Relaxed structures from a DFT study of these cases:
- As on Ga's site with added H near the interface of Al2O3 on cation-terminated In0.5Ga0.5As(001)
- As on Ga's site near the interface of Al2O3 on cation-terminated In0.5Ga0.5As(001)

They can include metastable forms and reference structures, such as a clean host or a free molecule. Learned potentials proposed many of the starting structures, and made any amorphous part.

A periodic cell (Al58As49Ga27H3In28O98, charge -1), relaxed in r2SCAN:
263
Lattice="11.849 0 0 0 11.7451 0 0.4268 0.5867 31.418" pbc="T T T"
In 6.544 5.621 0.02
In 0.459 0.119 0.053
Ga 9.107 3.135 0.102
O 7.887 10.597 0.124
Ga 2.668 3.301 0.23
In 11.45 6.591 0.266
In 6.144 0.061 0.456
Ga 8.983 9.268 0.836
Ga 2.913 9.174 0.859
As 4.402 4.722 1.49
As 7.67 1.803 1.65
As 10.279 4.699 1.655
As 7.555 7.454 1.737
As 1.698 1.655 1.813
As 1.569 7.453 1.812
As 10.569 10.759 1.863
As 4.444 10.616 2.003
In 0.065 3.194 3.118
In 5.938 3.255 3.064
Ga 9.047 0.34 3.201
Ga 3.129 6.059 3.165
Ga 8.903 6.055 3.236
In 6.021 8.943 3.279
In 0.099 9.096 3.301
Ga 3.025 0.332 3.386
As 1.725 4.605 4.603
As 7.678 10.514 4.594
As 4.489 1.776 4.698
As 10.339 1.787 4.694
As 7.543 4.599 4.674
As 10.327 7.543 4.653
As 4.362 7.553 4.708
As 1.711 10.517 4.773
In 6.083 0.222 6.098
Ga 3.065 3.189 6.142
Ga 8.937 3.164 6.149
In 0.131 6.089 6.086
Ga 8.987 9.038 6.11
In 11.92 0.268 6.167
In 5.997 6.098 6.164
Ga 3.054 9.04 6.202
As 10.361 4.608 7.535
As 1.712 1.719 7.607
As 7.614 1.688 7.633
As 4.412 4.624 7.63
As 1.691 7.544 7.613
As 7.612 7.595 7.582
As 4.48 10.511 7.568
As 10.341 10.484 7.599
Ga 3.125 0.235 9.023
Ga 8.988 6.054 8.968
Ga 8.983 0.191 9.08
In 6.008 3.16 9.12
In 11.923 3.163 9.079
Ga 3.057 6.087 9.088
In 6.014 9.043 9.094
In 11.919 8.993 9.082
As 1.769 10.471 10.421
As 10.31 1.699 10.527
As 1.67 4.646 10.543
As 7.631 4.686 10.504
As 10.37 7.39 10.478
As 4.44 7.53 10.547
As 4.438 1.661 10.573
As 7.604 10.495 10.559
In 0.2 0.241 11.826
Ga 8.944 8.838 11.83
Ga 8.863 3.143 12.013
Ga 3.051 3.183 11.972
Ga 3.053 9.001 11.965
In 6.127 0.318 12.124
In 11.956 6.035 12.134
In 6.083 6.133 12.069
As 10.603 10.15 13.001
As 1.659 1.71 13.412
As 4.463 4.607 13.443
As 4.455 10.434 13.365
As 10.343 4.501 13.544
As 1.694 7.602 13.541
As 7.806 1.653 13.603
As 7.689 7.573 13.605
H 9.629 11.105 13.63
Ga 3.08 11.937 14.713
In 6.013 3.055 14.894
Ga 3.131 6.096 14.881
In 6.083 9.181 15.034
In 11.827 2.917 15.073
Ga 9.031 5.954 15.056
In 11.761 8.938 15.056
As 9.581 11.001 16.146
As 7.192 11.369 16.078
As 1.573 10.657 16.184
As 4.468 1.426 16.285
As 1.826 4.505 16.286
As 4.483 7.583 16.442
As 7.588 4.495 16.502
As 10.374 7.327 16.671
As 10.47 1.431 16.924
Ga 2.796 9.04 17.496
Ga 3.121 2.865 17.614
In 6.513 6.522 17.766
Ga 9.03 9.238 17.76
In 0.574 6.007 17.948
Ga 8.831 2.878 18.068
O 1.478 7.881 18.193
O 7.455 8.299 18.335
In 0.693 12.062 18.271
In 6.046 0.383 18.359
O 1.681 2.151 18.637
O 4.376 3.347 18.938
O 7.844 1.559 18.989
H 9.597 3.854 19.015
O 2.596 10.071 19.108
O 8.631 10.285 19.333
O 3.44 6.063 19.51
O 4.286 0.705 19.645
O 0.726 4.757 19.704
Al 4.649 4.876 19.747
Al 1.11 8.679 19.704
O 5.565 10.157 19.724
O 6.135 5.894 19.777
Al 7.125 9.348 19.761
O 11.291 9.352 19.772
Al 1.17 3.071 20.048
Al 3.91 10.772 20.134
Al 10.161 10.773 20.218
O 11.741 11.739 20.168
Al 4.375 2.287 20.578
O 11.976 7.224 20.614
Al 8.035 1.532 20.784
O 11.502 2.589 20.801
O 6.28 2.229 20.93
Al 3.187 6.87 20.988
O 2.373 8.387 20.959
O 2.616 3.028 21.077
O 9.616 0.61 21.175
Al 0.526 5.656 21.197
O 7.236 8.264 21.201
O 4.804 4.091 21.358
Al 6.249 6.757 21.356
Al 10.962 8.489 21.422
O 8.58 3.177 21.506
O 9.618 9.747 21.598
Al 11.456 0.959 21.719
O 3.192 10.695 21.838
Al 10.324 3.382 21.904
Al 6.719 3.739 21.91
O 7.366 11.961 21.932
O 2.182 5.726 21.971
O 4.615 6.988 22.01
O 4.309 1.296 22.201
O 10.999 5.024 22.153
O 1.286 1.015 22.436
Al 3.111 4.152 22.422
O 6.976 5.487 22.358
O 9.878 7.481 22.471
Al 8.467 8.652 22.542
O 0.367 9.213 22.502
Al 2.19 9.315 22.471
Al 6 1.143 22.6
Al 2.902 0.435 22.843
Al 9.002 11.516 22.832
O 11.038 2.405 23.222
O 10.877 11.575 23.175
O 6.533 2.755 23.368
Al 10.321 6.093 23.45
O 1.642 3.826 23.607
O 2.894 8.151 23.647
O 4.193 4.806 23.693
Al 1.103 2.145 23.824
Al 3.835 6.615 23.8
O 8.51 10.031 23.754
O 8.832 1.231 23.946
O 7.605 7.73 23.854
Al 11.851 10.322 23.863
Al 7.349 6.016 24.031
O 1.822 10.39 24.12
O 9.015 5.214 24.22
O 6.17 0.508 24.377
O 2.83 1.354 24.388
O 11.781 6.423 24.419
Al 7.331 1.828 24.609
Al 1.211 5.168 24.731
Al 10.344 1.679 24.849
O 5.277 6.837 24.778
Al 2.42 9.023 25.117
Al 8.168 8.965 25.142
O 12.122 1.518 25.239
Al 5.08 4.728 25.24
O 6.851 4.836 25.242
O 11.04 9.579 25.239
O 2.66 5.985 25.266
O 6.353 9.569 25.427
O 9.48 7.594 25.57
Al 8.578 4.161 25.698
Al 11.42 7.807 25.711
O 10.257 3.368 25.766
Al 6.09 11.26 25.844
Al 3.734 1.511 25.899
Al 5.402 8.184 25.931
O 4.669 3.078 25.96
O 7.837 2.557 26.084
O 9.772 0.513 26.249
O 1.261 8.339 26.227
O 3.74 8.798 26.242
O 1.055 4.341 26.303
O 4.593 11.836 26.55
O 8.607 9.72 26.728
Al 10.298 10.528 26.701
Al 0.769 1.075 26.838
O 4.566 5.391 26.921
Al 2.651 5.133 27.019
O 11.165 6.582 27.041
O 2.423 1.519 27.132
Al 11.439 3.676 27.072
Al 9.4 6.664 27.061
O 6.601 7.492 27.098
O 12.12 11.199 27.051
O 6.968 12.071 27.197
Al 8.486 1.286 27.346
O 8.764 5.047 27.253
Al 2.618 8.119 27.608
Al 4.891 3.689 27.728
O 11.571 2.086 27.864
O 1.945 6.472 27.99
Al 5.632 6.347 28.14
Al 7.654 8.841 28.059
O 3.134 3.835 28.205
O 10.848 9.461 28.206
Al 12.132 6.212 28.437
O 4.192 7.581 28.41
Al 5.44 12.13 28.353
O 4.941 2.116 28.459
O 8.856 2.663 28.537
O 6.309 4.624 28.472
O 8.889 7.465 28.48
O 6.089 9.721 28.471
Al 12.23 10.438 28.611
Al 8.053 4.218 28.715
O 11.764 4.505 28.675
O 1.979 9.551 28.69
Al 3.108 1.981 28.765
O 9.253 12.043 28.794
Al 10.552 1.438 29.21
O 3.74 11.926 29.156
Al 5.212 8.576 29.446
Al 10.024 8.479 29.461
O 8.47 9.505 29.535
O 11.46 7.189 29.67
O 11.755 11.791 29.706
O 6.202 7.121 29.756
Al 3.044 10.496 29.766
Al 8.092 11.164 29.78
O 6.545 12.052 29.824
O 1.733 2.144 29.908
Al 0.646 3.544 30.01
O 8.349 4.745 30.429
O 10.904 2.684 30.564
O 4.189 9.394 30.587
H 4.125 3.233 30.67
O 1.501 4.658 31.057
O 10.481 8.803 31.181
O 2.146 10.789 31.246

A periodic cell (Al58As49Ga27H3In28O98, charge -1), relaxed in r2SCAN:
263
Lattice="11.849 0 0 0 11.7451 0 0.4268 0.5867 31.418" pbc="T T T"
In 6.542 5.632 0.023
In 0.476 0.112 0.068
Ga 9.109 3.136 0.099
O 7.889 10.595 0.133
Ga 2.682 3.309 0.241
In 11.444 6.612 0.276
In 6.147 0.069 0.456
Ga 2.929 9.176 0.866
Ga 8.988 9.274 0.852
As 4.402 4.744 1.508
As 7.668 1.816 1.653
As 10.278 4.714 1.658
As 7.551 7.47 1.749
As 1.7 1.673 1.826
As 1.568 7.471 1.826
As 10.57 10.771 1.878
As 4.445 10.637 2.01
In 0.077 3.232 3.127
In 5.944 3.276 3.077
Ga 9.046 0.363 3.21
Ga 3.128 6.085 3.185
Ga 8.91 6.079 3.245
In 6.027 8.974 3.292
In 0.113 9.122 3.324
Ga 3.027 0.356 3.399
As 1.717 4.651 4.636
As 7.663 10.56 4.618
As 4.482 1.81 4.714
As 10.345 1.819 4.69
As 7.546 4.631 4.685
As 4.354 7.597 4.719
As 10.325 7.58 4.671
As 1.715 10.555 4.798
In 6.05 0.252 6.136
Ga 8.948 3.194 6.145
In 0.131 6.152 6.128
Ga 8.996 9.1 6.123
In 11.927 0.324 6.184
Ga 3.062 3.226 6.166
In 5.997 6.146 6.161
Ga 3.061 9.084 6.236
As 10.374 4.624 7.545
As 1.732 1.747 7.645
As 7.609 1.734 7.632
As 4.409 4.687 7.637
As 7.607 7.657 7.574
As 4.449 10.561 7.641
As 10.35 10.551 7.62
As 1.671 7.637 7.66
Ga 9 6.116 8.919
Ga 3.053 0.235 9.148
Ga 8.98 0.26 9.087
In 6.015 3.219 9.105
In 11.96 3.202 9.104
Ga 3.056 6.164 9.088
In 6.029 9.097 9.123
In 0.132 9.171 9.166
As 10.382 7.468 10.392
As 10.294 1.78 10.543
As 7.598 4.81 10.471
As 4.48 1.718 10.584
As 1.699 4.707 10.551
As 4.402 7.628 10.563
As 7.662 10.526 10.597
As 1.574 10.74 10.688
Ga 8.938 8.782 11.844
Ga 8.974 3.378 11.918
Ga 2.997 9.154 11.934
Ga 3.08 3.226 11.968
In 6.143 0.319 12.115
In 6.024 6.199 12.067
In 11.975 6.18 12.059
In 11.595 0.495 12.419
As 10.676 9.855 13.12
As 4.429 10.536 13.386
As 1.681 1.899 13.487
As 7.69 2.016 13.489
As 4.471 4.635 13.467
As 10.374 4.715 13.519
As 1.794 7.606 13.517
As 7.61 7.627 13.596
H 9.642 10.472 14.084
As 9.585 0.816 14.497
Ga 3.07 0.32 14.719
Ga 3.181 6.145 14.906
Ga 9.006 6.102 15.044
In 6.084 9.315 15.014
In 5.94 3.203 15.08
In 12.051 3.418 15.093
In 11.94 8.778 15.134
As 1.552 10.74 16.155
As 4.467 1.461 16.344
As 7.585 11.026 16.284
As 4.518 7.671 16.354
As 10.41 1.945 16.542
As 7.601 4.616 16.539
As 1.881 4.829 16.519
As 10.317 7.449 16.727
Ga 2.877 9.128 17.393
Ga 8.684 9.233 17.471
Ga 3.079 2.936 17.614
In 6.369 6.518 17.797
In 0.373 0.551 17.96
Ga 8.789 2.973 18.083
O 1.517 8.05 18.145
In 0.473 6.231 18.296
In 6.107 12.047 18.271
O 7.385 8.196 18.401
O 1.621 2.15 18.565
O 7.87 1.571 18.948
O 4.349 3.337 18.946
H 9.563 3.857 19.102
O 2.796 10.072 19.088
O 8.726 10.196 19.163
O 3.398 6.04 19.509
O 4.379 0.689 19.614
Al 1.365 9.022 19.589
O 0.742 4.65 19.752
Al 4.601 4.848 19.781
O 6.09 5.844 19.794
Al 7.217 9.296 19.79
O 5.684 10.154 19.797
O 11.518 9.368 19.862
O 11.645 11.801 19.904
Al 1.17 2.98 20.053
Al 10.194 10.661 20.124
Al 4.047 10.782 20.164
O 11.808 6.984 20.477
Al 4.405 2.25 20.559
Al 8.04 1.497 20.75
O 11.491 2.524 20.82
O 6.297 2.218 20.922
O 2.289 8.341 20.946
Al 3.128 6.834 20.989
O 9.605 0.514 21.13
O 2.618 2.943 21.076
Al 0.487 5.533 21.239
O 7.248 8.194 21.216
Al 11.031 8.364 21.347
O 4.775 4.041 21.373
Al 6.227 6.72 21.361
O 9.62 9.572 21.439
O 8.59 3.114 21.527
Al 11.45 0.856 21.606
O 3.197 10.635 21.816
Al 10.322 3.302 21.945
Al 6.733 3.702 21.921
O 7.376 11.941 21.924
O 2.154 5.677 21.987
O 4.578 6.942 21.991
O 4.325 1.222 22.176
O 10.992 4.925 22.231
O 1.269 0.938 22.378
Al 3.101 4.088 22.421
O 6.951 5.449 22.371
O 9.928 7.408 22.484
Al 8.526 8.565 22.508
O 0.365 9.057 22.538
Al 2.178 9.258 22.476
Al 6.01 1.106 22.599
Al 9.011 11.497 22.803
Al 2.895 12.129 22.811
O 10.898 11.459 23.034
O 11.036 2.344 23.261
O 6.54 2.712 23.374
Al 10.312 6.037 23.489
O 1.635 3.755 23.601
O 2.906 8.105 23.639
O 4.184 4.756 23.696
O 8.575 9.977 23.685
Al 1.056 2.072 23.783
Al 3.837 6.565 23.793
Al 11.831 10.235 23.825
O 7.635 7.696 23.85
O 8.862 1.17 23.956
Al 7.301 5.997 24.052
O 1.809 10.335 24.089
O 8.981 5.185 24.246
O 6.19 0.465 24.373
O 2.816 1.293 24.357
O 11.782 6.364 24.445
Al 7.354 1.779 24.602
Al 1.213 5.109 24.725
O 5.307 6.811 24.734
Al 10.338 1.679 24.896
Al 8.2 8.946 25.105
Al 2.423 8.982 25.104
O 12.117 1.451 25.233
Al 5.065 4.652 25.238
O 11.043 9.557 25.243
O 6.826 4.792 25.256
O 2.658 5.943 25.256
O 6.374 9.546 25.398
O 9.5 7.569 25.567
Al 8.56 4.141 25.712
Al 11.426 7.769 25.71
O 10.259 3.356 25.79
Al 6.098 11.229 25.846
Al 3.716 1.462 25.877
Al 5.418 8.158 25.893
O 4.651 3.026 25.963
O 7.85 2.52 26.072
O 1.267 8.311 26.223
O 3.75 8.753 26.224
O 9.774 0.496 26.276
O 1.061 4.3 26.307
O 4.593 11.803 26.538
O 8.611 9.702 26.704
Al 10.307 10.505 26.701
Al 0.766 1.044 26.838
O 4.559 5.357 26.906
Al 2.646 5.103 27.017
O 2.42 1.487 27.122
Al 11.445 3.661 27.09
Al 9.401 6.645 27.062
O 11.165 6.557 27.056
O 6.59 7.471 27.085
O 12.122 11.171 27.065
O 6.969 12.047 27.203
O 8.745 5.037 27.26
Al 8.482 1.272 27.367
Al 2.622 8.09 27.602
Al 4.883 3.659 27.733
O 11.574 2.063 27.87
O 1.943 6.445 27.987
Al 7.646 8.833 28.037
Al 5.62 6.328 28.13
O 3.129 3.806 28.207
O 10.839 9.447 28.213
O 4.185 7.554 28.416
O 6.07 9.708 28.443
Al 5.437 12.098 28.352
O 4.939 2.086 28.466
O 8.82 2.658 28.541
O 6.29 4.609 28.479
Al 12.133 6.198 28.453
O 8.881 7.459 28.471
Al 12.231 10.41 28.622
Al 8.034 4.213 28.724
O 11.771 4.488 28.688
O 1.978 9.519 28.695
Al 3.106 1.95 28.756
O 9.256 12.042 28.82
O 3.733 11.896 29.144
Al 10.58 1.404 29.228
Al 5.21 8.561 29.436
Al 10.007 8.47 29.462
O 8.45 9.497 29.523
O 6.207 7.112 29.746
O 11.453 7.18 29.68
O 11.768 11.766 29.722
Al 3.042 10.47 29.767
Al 8.092 11.155 29.792
O 6.537 12.024 29.83
O 1.74 2.124 29.913
Al 0.659 3.529 30.021
O 8.346 4.75 30.433
O 10.91 2.671 30.568
O 4.197 9.378 30.589
H 4.143 3.243 30.685
O 1.511 4.648 31.061
O 10.47 8.809 31.179
O 2.155 10.78 31.25

A periodic cell (Al58As49Ga27H3In28O98, net moment 1 μB), relaxed in r2SCAN:
263
Lattice="11.849 0 0 0 11.7451 0 0.4268 0.5867 31.418" pbc="T T T"
In 6.543 5.624 0.014
In 0.476 0.106 0.059
Ga 9.108 3.129 0.1
O 7.89 10.588 0.133
Ga 2.677 3.302 0.235
In 11.447 6.595 0.271
In 6.146 0.057 0.456
Ga 8.988 9.265 0.846
Ga 2.924 9.162 0.857
As 4.401 4.731 1.497
As 7.666 1.802 1.651
As 10.275 4.701 1.656
As 7.553 7.456 1.739
As 1.702 1.657 1.819
As 1.566 7.455 1.82
As 10.57 10.764 1.87
As 4.441 10.62 2.003
In 0.068 3.205 3.11
In 5.937 3.259 3.062
Ga 9.044 0.347 3.203
Ga 3.125 6.067 3.17
Ga 8.901 6.06 3.236
In 6.021 8.952 3.273
In 0.101 9.103 3.305
Ga 3.026 0.339 3.388
As 1.715 4.62 4.613
As 7.667 10.525 4.603
As 4.484 1.79 4.706
As 10.333 1.809 4.689
As 7.537 4.611 4.676
As 4.356 7.574 4.708
As 10.319 7.557 4.659
As 1.707 10.533 4.777
In 6.071 0.235 6.105
Ga 3.058 3.207 6.144
Ga 8.934 3.183 6.145
In 0.122 6.109 6.091
Ga 8.981 9.055 6.113
In 11.915 0.296 6.152
In 5.991 6.119 6.151
Ga 3.053 9.062 6.2
As 10.35 4.628 7.546
As 1.697 1.743 7.614
As 7.611 1.708 7.633
As 4.402 4.659 7.629
As 1.683 7.577 7.614
As 7.6 7.61 7.587
As 4.455 10.54 7.59
As 10.333 10.524 7.593
Ga 3.093 0.267 9.041
Ga 8.974 6.076 8.971
Ga 8.984 0.227 9.079
In 6.002 3.19 9.093
In 11.916 3.189 9.084
Ga 3.043 6.121 9.082
In 6.005 9.067 9.086
In 11.927 9.055 9.06
As 10.371 7.451 10.44
As 1.658 4.684 10.546
As 7.619 4.693 10.514
As 1.715 10.539 10.478
As 7.597 10.527 10.547
As 4.422 1.715 10.56
As 10.307 1.733 10.554
As 4.418 7.57 10.552
Ga 8.943 8.872 11.793
In 11.999 0.297 11.934
Ga 3.041 3.226 11.968
Ga 8.87 3.177 12.032
In 6.036 6.126 12.044
Ga 3.03 9.051 11.958
In 6.142 0.397 12.07
In 11.941 6.113 12.09
As 10.528 10.182 13.083
As 4.429 10.551 13.32
As 1.669 1.798 13.465
As 4.421 4.64 13.475
As 10.325 4.618 13.531
As 1.683 7.645 13.536
As 7.691 7.567 13.523
As 7.805 1.678 13.608
H 9.489 11.081 13.709
In 6.073 9.185 14.8
Ga 3.095 12.012 14.755
In 6.034 3.108 14.868
Ga 3.095 6.149 14.911
In 11.959 3.236 15.054
Ga 9.02 6.048 15.072
In 11.795 8.967 15.071
As 9.798 11.432 16.094
As 1.562 10.743 16.188
As 4.507 1.506 16.321
As 4.526 7.669 16.351
As 7.458 10.893 16.364
As 7.545 4.573 16.493
As 1.797 4.734 16.478
As 10.34 7.449 16.693
As 10.459 1.857 16.843
Ga 2.874 9.111 17.394
Ga 3.112 2.951 17.636
Ga 8.728 9.138 17.563
In 6.376 6.492 17.799
In 0.536 0.496 18.134
Ga 8.727 3.049 18.131
O 1.537 8.02 18.145
In 6.046 0.494 18.336
In 0.5 6.206 18.288
O 7.353 8.186 18.445
O 1.703 2.162 18.632
O 7.843 1.576 18.955
O 4.38 3.355 18.957
O 2.769 10.081 19.082
H 9.411 3.993 19.155
O 8.72 10.198 19.182
O 3.4 6.041 19.514
O 4.306 0.741 19.627
Al 1.34 8.991 19.589
O 5.696 10.286 19.692
O 0.747 4.66 19.765
Al 4.614 4.863 19.801
O 6.099 5.858 19.803
Al 7.191 9.342 19.796
O 11.48 9.348 19.807
O 11.718 11.758 20.036
Al 1.183 2.998 20.09
Al 10.206 10.676 20.148
Al 4.016 10.817 20.15
O 11.835 7.003 20.475
Al 4.383 2.279 20.608
Al 8.038 1.499 20.777
O 11.49 2.532 20.814
O 6.289 2.216 20.927
O 2.3 8.35 20.938
Al 3.129 6.838 20.997
O 9.604 0.526 21.125
O 2.627 2.97 21.112
O 7.21 8.253 21.227
Al 0.488 5.55 21.252
Al 11.024 8.372 21.339
O 4.786 4.052 21.391
Al 6.231 6.741 21.373
O 8.587 3.118 21.529
O 9.63 9.59 21.453
Al 11.455 0.884 21.67
O 3.208 10.642 21.807
Al 10.323 3.314 21.945
Al 6.728 3.712 21.933
O 7.37 11.937 21.929
O 2.153 5.69 21.996
O 4.58 6.949 21.992
O 4.324 1.22 22.196
O 10.988 4.937 22.232
O 1.285 0.956 22.406
O 6.954 5.464 22.373
Al 3.096 4.113 22.453
O 9.92 7.414 22.464
Al 8.523 8.584 22.512
O 0.368 9.084 22.512
Al 2.184 9.267 22.467
Al 6.008 1.104 22.621
Al 9.01 11.505 22.817
Al 2.897 12.118 22.842
O 10.889 11.474 23.061
O 11.044 2.332 23.242
O 6.537 2.715 23.38
Al 10.303 6.054 23.492
O 1.635 3.773 23.619
O 2.908 8.117 23.634
O 4.191 4.769 23.711
O 8.575 9.988 23.692
Al 1.085 2.084 23.81
Al 3.842 6.58 23.815
O 7.643 7.706 23.845
Al 11.835 10.242 23.822
O 8.858 1.189 23.952
Al 7.289 6.014 24.062
O 1.821 10.352 24.072
O 8.977 5.196 24.245
O 6.194 0.47 24.384
O 2.825 1.301 24.379
O 11.782 6.381 24.437
Al 7.353 1.789 24.616
Al 1.211 5.132 24.738
O 5.326 6.831 24.73
Al 10.343 1.681 24.895
Al 2.429 8.996 25.099
Al 8.203 8.951 25.111
O 12.121 1.469 25.242
Al 5.074 4.634 25.247
O 11.05 9.561 25.237
O 6.83 4.792 25.257
O 2.66 5.964 25.259
O 6.383 9.552 25.4
O 9.505 7.573 25.563
Al 8.568 4.147 25.709
Al 11.431 7.78 25.711
O 10.267 3.363 25.776
Al 3.723 1.459 25.899
Al 5.426 8.169 25.903
Al 6.104 11.23 25.858
O 4.664 3.017 25.972
O 7.857 2.529 26.081
O 1.274 8.323 26.216
O 3.757 8.766 26.216
O 9.776 0.5 26.268
O 1.066 4.313 26.313
O 4.597 11.797 26.55
O 8.619 9.705 26.706
Al 10.312 10.51 26.702
Al 0.768 1.051 26.847
O 4.566 5.355 26.9
Al 2.654 5.11 27.024
O 2.422 1.49 27.136
Al 11.447 3.667 27.088
Al 9.408 6.648 27.059
O 11.172 6.563 27.05
O 6.605 7.471 27.081
O 12.123 11.176 27.06
O 6.972 12.055 27.206
O 8.757 5.037 27.259
Al 8.488 1.273 27.368
Al 2.627 8.098 27.596
Al 4.89 3.66 27.742
O 11.573 2.071 27.87
O 1.949 6.454 27.987
Al 7.657 8.832 28.04
Al 5.632 6.328 28.123
O 3.137 3.812 28.212
O 10.847 9.446 28.209
Al 12.139 6.201 28.449
O 4.197 7.557 28.398
O 6.08 9.706 28.442
Al 5.441 12.1 28.36
O 4.943 2.088 28.473
O 8.84 2.656 28.544
O 6.301 4.608 28.473
O 8.889 7.458 28.47
Al 12.235 10.414 28.619
Al 8.046 4.211 28.722
O 11.772 4.492 28.687
O 1.984 9.525 28.685
Al 3.11 1.954 28.769
O 9.258 12.038 28.814
Al 10.571 1.414 29.225
O 3.738 11.9 29.156
Al 5.215 8.559 29.43
Al 10.017 8.469 29.461
O 8.46 9.494 29.525
O 6.209 7.109 29.741
O 11.459 7.181 29.677
O 11.767 11.771 29.714
Al 3.045 10.47 29.764
Al 8.097 11.152 29.791
O 6.542 12.022 29.831
O 1.739 2.129 29.917
Al 0.654 3.532 30.022
O 8.347 4.743 30.434
O 10.909 2.672 30.571
O 4.197 9.372 30.583
H 4.138 3.234 30.681
O 1.506 4.649 31.065
O 10.476 8.8 31.181
O 2.15 10.768 31.246
